{"formula": "MnCu2Br6", "case": "two-dimensional crystal, +3% biaxial strain in its plane", "xc": "DFT (PBE)", "magnetic moment per atom [Bohr magnetons per atom]": 0.33}
{"formula": "Cu3Co", "sg": "Cmmm, orthorhombic", "case": "+1.5% biaxial strain in the (001) plane", "xc": "DFT (PBEsol)", "magnetic moment per atom [Bohr magnetons per atom]": 0.33}
{"formula": "NiZn2O3", "sg": "P-3m1, trigonal", "case": "on the lattice of Mn2NiO3", "xc": "optB88-vdW", "magnetic moment per atom [Bohr magnetons per atom]": 0.00}
{"formula": "OsFeSr2O6", "sg": "Fm-3m, cubic", "case": "-1.5% biaxial strain in the (111) plane", "xc": "DFT (PBE)", "remark": "doubtful", "magnetic moment per atom [Bohr magnetons per atom]": 0.45}